Task: estimate the N12 result for orthorhombic InAu₃Sb₂ (Cmcm, no. 63) (+1% [100] uniaxial strain).
Answer: reflectance (589 nm) 78.16 %, refractive index n (λ = 589 nm) 1.757, k (589 nm) 4.958, refractive index n (λ = 193 nm) 0.893 and k (193 nm) 1.837

Task: estimate the SOGGA result for cubic Pt₃Nb (Pm3̄m, no. 221) (+0.75% [001] uniaxial strain).
Answer: D(E) averaged from about 0.2 eV below to about 0.2 eV above E_F 1.327 states/eV per atom, mean Fermi velocity ⟨v_F⟩ 2.568 10⁵ m/s, ΔE vs. the undeformed cell 0.567 meV per atom and axial stress under uniaxial loading (tensile positive) 1.703 GPa

Task: estimate the BEEF-vdW result for TaRhCoHg (I-4m2).
Answer: cell volume per atom 15.6 Å^3/atom

Q: What does DFT-PBEsol give for tetragonal Pd₂Ge (P4/nmm, no. 129)?
A: The cell volume per atom is 15.2 Å^3/atom.

Q: What does r²SCAN+D4 give for C6H3F3 (C2/c) (at 4.5 GPa)?
A: The conduction-band effective mass is 2.94 mₑ.

Task: estimate the PBEsol+DMFT result for trigonal Mo₂CrNbC₂N₂ (P3̄m1, no. 164).
Answer: largest lasting magnetic moment of any d shell in the paramagnetic regime 0.147 Bohr magnetons, largest instantaneous d-shell magnetic moment 1.912 Bohr magnetons and ratio of the quasiparticle effective mass to the band mass 1.159

Task: estimate the PET-OMat-S (machine-learned potential) result for orthorhombic WHfB₂ (Amm2, no. 38).
Answer: bulk modulus B 256 GPa

Q: What does BEEF-vdW give for Fe7Sn (I4/mmm)?
A: The magnetization M is 2.09 μB per atom.

Q: What does DFT-r2SCAN give for cubic IrNbSr₂O₆ (Fm3̄m, no. 225) (remark: doubtful)?
A: The hole conductivity effective mass (directional harmonic mean) is 1.573 mₑ.

Q: What does DFT-HSE06 give for tetragonal Zn₂CoMn (I4/mmm, no. 139) (at a pressure of 6 GPa)?
A: The magnetization M is 1.29 μB per atom.

Q: What does DFT-HSE06 give for TaRh (P21/m)?
A: The cell volume per atom is 15.7 Å^3/atom.

Task: estimate the PET-OMAD-S (machine-learned potential) result for rhombohedral GaCu₂PdSc₄ (R3̄m, no. 166) ((112̄0) in-plane biaxial strain of -1%).
Answer: ΔE vs. the undeformed cell 1.958 meV per atom and average in-plane normal stress (+ tensile, − compressive) -1.838 GPa

Q: What does DFT-HSE06 give for triclinic Ni₈Pd₂CoMn (P1̄, no. 2) ((001) in-plane biaxial strain of +1.6%)?
A: The spin polarisation of the electronic states near the Fermi level is -15.64 % and the max. atomic spin moment m_s is 4.045 Bohr magnetons.

Q: What does HSE06+D3(BJ) give for CrIrTe (Cmcm) (at 2 GPa)?
A: The cell volume per atom is 17.9 Å^3/atom.

Q: What does DFT-PBEsol give for tetragonal NpAsTe (P4/nmm, no. 129) (+2% [001] uniaxial strain)?
A: The average transverse strain is -0.598 %.

Task: estimate the DFT (LDA) result for orthorhombic IrUSi₂ (Immm, no. 71).
Answer: cell volume per atom 16.8 Å^3/atom

Q: What does vdW-DF3-opt2 give for monoclinic Si₈H₁₉AlCl₂N₂ (P2₁, no. 4) (remark: doubtful)?
A: The conduction-band effective mass is 2.79 mₑ.

Q: What does DFT-HSE06 give for tetragonal Cu₂BeGeS₄ (I4̄, no. 82) ((001) in-plane biaxial strain of -0.5%)?
A: The cell volume per atom is 17.2 Å^3/atom.

Q: What does DFT-r2SCAN give for orthorhombic Al₂ZrN (Cmmm, no. 65)?
A: The D(E) averaged from about 0.2 eV below to about 0.2 eV above E_F is 0.470 states/eV per atom, the Voigt–Reuss–Hill shear modulus is 72.49 GPa, the aggregate Young's modulus Y (VRH) is 187.4 GPa, the Voigt-Reuss-Hill Poisson ratio ν_VRH is 0.293, the aggregate compressional wave velocity V_P is 7.218 km/s and the transverse wave speed c_T in a polycrystalline solid is 3.907 km/s.

Task: estimate the DFT-PBEsol result for orthorhombic CuBiBaS₃ (Cmcm, no. 63).
Answer: cell volume per atom 23.1 Å^3/atom

Q: What does DFT-PBEsol give for monoclinic GaNa₄Cl₅ (C2/m, no. 12) ((001) in-plane biaxial strain of -2%)?
A: The conduction-band effective mass is 1.25 mₑ.

Q: What does DFT-PBEsol give for trigonal AlIn₂N₂Sb (P3m1, no. 156)?
A: The cell volume per atom is 18.6 Å^3/atom.

Task: estimate the DFT-r2SCAN result for tetragonal VGaO₄ (I4₁/a, no. 88) (remark: doubtful: a label or description may not fit the structure that was computed).
Answer: mass density 4.300 g/cc and cell length c 14.64 Å

Q: What does PBEsol0 give for triclinic Pd₂Si₅GeP₄ (P1, no. 1) (-3% [010] uniaxial strain)?
A: The calculated band-gap energy is 1.08 eV.